Computed values

Ti4Fe3Cd2 (space group I4/mmm, tetragonal) | r2SCAN (remark: the magnetic order is undecided) | maximum magnetic moment on an individual atom 1.73 μ_B | magnetic polarization J 0.00 T | absolute value of the spin polarization at E_F 0.00 %
Mg9MnO10 (space group Cmmm, orthorhombic) | r2SCAN | maximum magnetic moment on an individual atom 4.08 μ_B | magnetic polarization J 0.00 T | E(lowest non-FM order) − E(FM) -81 meV per magnetic atom
Ca12Y18ZnGe18 (space group R-3m) | r2SCAN (remark: the magnetic order is undecided) | maximum magnetic moment on an individual atom 0.07 μ_B | magnetic polarization J 0.03 T | absolute value of the spin polarization at E_F 41 %
Ag12RuO4(PO4)3 (space group F23, cubic) | r2SCAN (remark: the magnetic order is undecided) | maximum magnetic moment on an individual atom 0.48 μ_B | magnetic polarization J 0.03 T | E(lowest non-FM order) − E(FM) 2 meV per magnetic atom
Sr2Bi3FeO12 (space group C2/m, monoclinic) | r2SCAN | maximum magnetic moment on an individual atom 2.33 μ_B | magnetic polarization J 0.00 T | E(lowest non-FM order) − E(FM) -15 meV per magnetic atom
MnFe3SiSe2Cl2 (space group P3m1, trigonal) | r2SCAN (remark: the magnetic order is undecided) | maximum magnetic moment on an individual atom 4.51 μ_B | magnetic polarization J 0.76 T | absolute value of the spin polarization at E_F 48 % | E(lowest non-FM order) − E(FM) 0.0 meV per magnetic atom
Sn6Nb5Se16 (space group C2, monoclinic) | r2SCAN+rVV10 | maximum magnetic moment on an individual atom 0.52 μ_B | magnetic polarization J 0.00 T | absolute value of the spin polarization at E_F 0.00 % | E(lowest non-FM order) − E(FM) -9 meV per magnetic atom
BaFeO4 (barium ferrate) (space group Pnma, orthorhombic) | r2SCAN+U | maximum magnetic moment on an individual atom 1.43 μ_B | magnetic polarization J 0.00 T | E(lowest non-FM order) − E(FM) -5 meV per magnetic atom